Simulation summary

Formula  Space group  Method  Result
FeThI$_{5}$Cl  P1, No. 1  r2SCAN+U  formation energy -1.15 eV/atom
BeMnCl$_{4}$  Pc, No. 7  r2SCAN+U  density 2.30 g/cm³; energy above competing phases 43 meV/atom